DFT results

When ordered W0.5Mo0.5O3 in P4/nmm, tetragonal (P4/nmm-ordered, unlike-pair fraction 33%) is calculated with GGA-PBEsol, the energy relative to the P4/nmm ordering with 100% unlike pairs is -1.418 meV/atom.